Simulation summary

When the (101) surface plane of tetragonal MoCuAl₄ [P4/mmm] (t_film = 6.7 Å) is calculated with HISS (remark: doubtful: the cells may differ in a second way, such as a distortion that only some of them made, so their differences needn't come from the stated change), the density of states N(E) averaged over approximately EF ± 0.2 eV is 0.449 states/eV per atom. We ran MS1 on the (110) surface plane of tetragonal MgTaPt₂ [P4/mmm] (t_film = 12.1 Å) and found that its density of states N(E) averaged over approximately EF ± 0.2 eV is 0.609 states/eV per atom. When a (11-20) thin film of MgSc₂Au₄In (parent-cubic {110} orientation, thickness of about 12 Å, with replacement of the outermost indium by aluminum) is calculated with optB88-vdW, the density of states N(E) averaged over approximately EF ± 0.2 eV is 0.540 states/eV per atom. We ran HISS on the (11-20) surface of SrCa3Cu4 [P3m1] (6.2 Å film) (remark: doubtful) and found that its density of states N(E) averaged over approximately EF ± 0.2 eV is 0.549 states/eV per atom. We ran HSE12 on the (11-20) surface plane of rhombohedral Fe₃Ga₂ [R-3m] (t_film = 8.1 Å) (remark: doubtful: the cells may be in different spin or electronic states, so their differences needn't come from the stated change) and found that its density of states N(E) averaged over approximately EF ± 0.2 eV is 0.207 states/eV per atom, its spin polarization P close to the Fermi level is 5.82 % and its maximum site-projected spin moment is 3.190 μB. When the (100) surface plane of tetragonal ZrNiCuSi₂ [I-4m2] (t_film = 5.6 Å) is calculated with r2SCAN, the density of states N(E) averaged over approximately EF ± 0.2 eV is 0.875 states/eV per atom. When the (101) surface plane of tetragonal Y₂Sb [P4/nmm] (t_film = 11.7 Å) is calculated with PBEsol, the density of states N(E) averaged over approximately EF ± 0.2 eV is 1.338 states/eV per atom. We ran PBEsol+SOC on the (100) surface plane of monoclinic Co₂Pt [C2/m] (t_film = 3.9 Å) and found that its density of states N(E) averaged over approximately EF ± 0.2 eV is 1.352 states/eV per atom, its maximum site-projected spin moment is 1.968 μB and its magnitude of the largest atomic orbital magnetic moment is 0.165 μB. We ran PBEsol on the (101) surface plane of tetragonal Th₂Ge [I4/mcm] (t_film = 6.9 Å) and found that its density of states N(E) averaged over approximately EF ± 0.2 eV is 1.196 states/eV per atom. We ran r²SCAN+D3(BJ)-ATM on the (101) surface of Sr2YCu3O6 [P4/mmm] (3.6 Å film) and found that its density of states N(E) averaged over approximately EF ± 0.2 eV is 1.243 states/eV per atom. When the (100) surface plane of tetragonal SrRhSn [P4/nmm] (t_film = 6.7 Å) is calculated with r²SCAN+SOC, the density of states N(E) averaged over approximately EF ± 0.2 eV is 0.555 states/eV per atom. When the (001) surface plane of monoclinic Sc₂Zr₃Ni₂ [C2/m] (t_film = 15.0 Å) is calculated with r2SCAN, the density of states N(E) averaged over approximately EF ± 0.2 eV is 0.926 states/eV per atom. We ran r2SCAN on the (100) surface plane of orthorhombic WTiSi₂ [Pmn2₁] (t_film = 7.9 Å) and found that its density of states N(E) averaged over approximately EF ± 0.2 eV is 0.644 states/eV per atom. We ran HSE06 on the (110) surface plane of tetragonal Ta₃Ag₂ [I4/mmm] (t_film = 7.1 Å) and found that its density of states N(E) averaged over approximately EF ± 0.2 eV is 0.486 states/eV per atom. When trigonal LiZrSe₂ [P-3m1] is calculated with r²SCAN+SOC, the density of states N(E) averaged over approximately EF ± 0.2 eV is 0.408 states/eV per atom and the average electron speed at the Fermi level is 5.133 10⁵ m/s. We ran r2SCAN on the (110) surface plane of tetragonal manganese mononitride [I4/m] (t_film = 15.8 Å) and found that its density of states N(E) averaged over approximately EF ± 0.2 eV is 0.680 states/eV per atom. We ran HISS on orthorhombic Y₃GeTe₂ [Immm] and found that its density of states N(E) averaged over approximately EF ± 0.2 eV is 0.273 states/eV per atom. We ran r²SCAN+D3(BJ)-ATM on the (100) surface plane of tetragonal La₄Sn₂O [I4/mmm] (t_film = 12.1 Å) and found that its density of states N(E) averaged over approximately EF ± 0.2 eV is 1.067 states/eV per atom. We ran PBEsol on tetragonal Mg₃VRh₄ [P4/mmm] and found that its density of states N(E) averaged over approximately EF ± 0.2 eV is 0.663 states/eV per atom, its spin polarization P close to the Fermi level is 10.08 %, its shear modulus (VRH average) is 64.21 GPa, its E_Hill is 167.9 GPa, its elastic constant C11 is 205.5 GPa and its elastic constant C12 is 128.1 GPa. When the (101) surface plane of tetragonal Mg₃PtPd₂ [P4/mmm] (t_film = 11.5 Å) is calculated with MS-B86bl, the density of states N(E) averaged over approximately EF ± 0.2 eV is 0.305 states/eV per atom. We ran r²SCAN+SOC on trigonal Ba₂PdSn₆ [P-3m1] and found that its density of states N(E) averaged over approximately EF ± 0.2 eV is 0.357 states/eV per atom. We ran N12 on the (100) surface plane of orthorhombic CaLa₂Ni₂ [Cmmm] (t_film = 8.3 Å) and found that its density of states N(E) averaged over approximately EF ± 0.2 eV is 0.944 states/eV per atom. We ran PBEsol on the (10-10) surface of TaRuCo [P63/mmc] (14.6 Å film) and found that its density of states N(E) averaged over approximately EF ± 0.2 eV is 0.617 states/eV per atom, its spin polarization P close to the Fermi level is -9.63 % and its maximum site-projected spin moment is 0.811 μB. We ran r²SCAN+D3(BJ)-ATM+SOC on the (10-10) surface plane of trigonal PtCu₂ [P-3m1] (t_film = 6.9 Å) and found that its density of states N(E) averaged over approximately EF ± 0.2 eV is 0.550 states/eV per atom. When cubic Sr₂InSn [Fm-3m] is calculated with mBEEF, the density of states N(E) averaged over approximately EF ± 0.2 eV is 0.651 states/eV per atom and the average electron speed at the Fermi level is 6.603 10⁵ m/s. We ran PBEsol+SOC on the (110) surface plane of orthorhombic CrAl [Imma] (t_film = 6.1 Å) (remark: doubtful) and found that its density of states N(E) averaged over approximately EF ± 0.2 eV is 0.655 states/eV per atom, its maximum site-projected spin moment is 2.357 μB and its magnitude of the largest atomic orbital magnetic moment is 0.010 μB. We ran PBEsol on the (100) surface plane of tetragonal HfNb₄N₅ [I4/m] (t_film = 10.5 Å) and found that its density of states N(E) averaged over approximately EF ± 0.2 eV is 0.389 states/eV per atom. When a (101) thin film of CaY₄Pt₅ (parent-cubic {510} orientation, thickness of about 10 Å, with replacement of the outermost platinum by nickel) is calculated with BLYP, the density of states N(E) averaged over approximately EF ± 0.2 eV is 0.594 states/eV per atom. When the (100) surface plane of tetragonal LaNiGa₃ [I-4m2] (t_film = 8.4 Å) is calculated with PBEsol, the density of states N(E) averaged over approximately EF ± 0.2 eV is 0.611 states/eV per atom. When the (010) surface of La2RhSn4 [Amm2] (11.5 Å film) is calculated with vdW-DF3-opt1, the density of states N(E) averaged over approximately EF ± 0.2 eV is 0.774 states/eV per atom. When tetragonal Ti₅MoCu₂ [I4/mmm] is calculated with WC, the density of states N(E) averaged over approximately EF ± 0.2 eV is 1.349 states/eV per atom. When tetragonal Hf₄TaN₄ [I4/m] is calculated with PBEsol, the density of states N(E) averaged over approximately EF ± 0.2 eV is 0.293 states/eV per atom, the shear modulus (VRH average) is 155.6 GPa, the E_Hill is 390.0 GPa, the elastic constant C11 is 514.3 GPa, the elastic constant C12 is 185.9 GPa and the elastic constant C13 is 111.7 GPa.